{"formula": "amorphous HfO2 with 6.7 OH per 100 Å² of surface", "case": "reaction O-[C6H11]* + Hf(NMe2)4 → O-Hf(NMe2)3* + [C6H11]NMe2 (Hf(NMe2)4 = tetrakis(dimethylamido)hafnium) at a full inhibitor layer of 3-hexyne (bound by hexyne + H* → C6H11*; 2.5 per nm²), less one molecule per cell,, 1.19 nm² cell", "xc": "HSE06-D3(BJ)//r²SCAN+rVV10", "remark": "not checked against measurements; one patch of a glass that a learned potential made", "reaction energy (from the separated reactants to the adsorbed products) [eV]": -1.55}
{"formula": "β-Si3N4(0001) with 6.0 OH and 6.0 NH per nm²", "case": "reaction O-H* + Ru(tmm)(CO)3 → O-Ru(CO)3(tmm·H)* (Ru(tmm)(CO)3 = tricarbonyl(trimethylenemethane)ruthenium) at a full inhibitor layer of (dimethylamino)trimethylsilane (bound by SiMe3(NMe2) + H* → SiC3H9* + C2H7N; 2.0 per nm²), 1.50 nm² cell", "xc": "optB88-vdW//r²SCAN+rVV10", "remark": "not checked against measurements; the slab has a lower form", "reaction energy (from the separated reactants to the adsorbed products) [eV]": 1.55}
{"formula": "amorphous SiO2 with 4.1 OH per 100 Å² of surface", "case": "reaction [C2F3O2]* + Hf(NMe2)4 → NMe2* + [C2F3O2]Hf(NMe2)3 (Hf(NMe2)4 = tetrakis(dimethylamido)hafnium) at a full inhibitor layer of CF3COOH (bound by CF3COOH + OH* → C2O2F3* + H2O; 3.4 per nm²), less one molecule per cell,, 1.45 nm² cell", "xc": "optB88-vdW//r²SCAN+rVV10", "remark": "not checked against measurements; one patch of a glass that a learned potential made; the slab has a lower form", "reaction energy (from the separated reactants to the adsorbed products) [eV]": -1.48}
{"formula": "elementary step CHCHCHCHC* → CHCHCH* + CHC* on NiAl(110) with mixed Al/Ni termination", "xc": "r²SCAN+rVV10//rev-vdW-DF2", "remark": "not checked against measurements", "reaction energy (each species adsorbed separately) [eV]": 0.44}
{"formula": "Ti(NH3)(ads) → Ti(NH2)(ads) + H(ads) on TiN(100) with mixed N/Ti termination", "xc": "rev-vdW-DF2", "remark": "this method puts whole depositions too far uphill", "reaction energy (each species adsorbed separately) [eV]": -0.34}
{"formula": "splitting of chemisorbed SiF3I into adsorbed SiF2I and a fluorine adatom on Si-terminated Mo3Si(110)", "xc": "r²SCAN+rVV10//rev-vdW-DF2", "remark": "not checked against measurements", "reaction energy (each species adsorbed separately) [eV]": -0.79}
{"formula": "the reaction AlH2(acac)* → AlH2* + acac* on Al/Rh-terminated RhAl(110)", "case": "acac: acetylacetonate", "xc": "rev-vdW-DF2", "remark": "this method puts whole depositions too far uphill", "reaction energy (each species adsorbed separately) [eV]": 1.49}
{"formula": "the reaction CH3CHCHC* → CH2CHCHC* + H* on Al-terminated RuAl(100)", "xc": "RPBE//rev-vdW-DF2", "remark": "not checked against measurements", "reaction energy (each species adsorbed separately) [eV]": 0.34}
{"formula": "splitting of chemisorbed AlBrI3 into adsorbed AlBrI2 and an iodine adatom on Al-terminated Al3Ta(110)", "xc": "RPBE//rev-vdW-DF2", "remark": "this method puts whole depositions too far uphill; a bond is so stretched that an adsorbate may be little more than its pieces", "reaction energy (each species adsorbed separately) [eV]": -0.93}
{"formula": "H-passivated Si(110) with a single H bonded to every outermost Si atom", "case": "reaction SiH3Me → SiH2Me* + H* (opening one of the surface's Si-Si bonds; SiH3Me = methylsilane), 1.25 nm² cell", "xc": "optB88-vdW//r²SCAN+rVV10", "remark": "not checked against measurements", "reaction energy (from the separated reactants to the adsorbed products) [eV]": 0.79}
{"formula": "clean Cu(111) surface", "case": "etch step CCl4(g) → CCl3 (on 3 Cu) + Cl (on 3 Cu), where the CCl3 is held only through its Cl, with no bond from its C to the surface (CCl4 breaking its C-Cl bond), 0.88 nm² cell", "xc": "rev-vdW-DF2//r²SCAN+rVV10", "remark": "not checked against measurements; a far lower form of the product probably exists", "reaction energy (from the separated reactants to the product) [eV]": -1.18}
{"formula": "amorphous Ta2O5 with 4.7 OH per 100 Å² of surface", "case": "reaction O-H* + HfCl4 → O-HfCl3* + HCl at a full inhibitor layer of butanethiol (bound by BuSH + OH* → C4H9S* + H2O; 3.1 per nm²), less one molecule per cell,, 1.27 nm² cell", "xc": "r²SCAN+rVV10", "remark": "not checked against measurements; one patch of a glass that a learned potential made; the slab has a lower form", "reaction energy (from the separated reactants to the adsorbed products) [eV]": -1.05}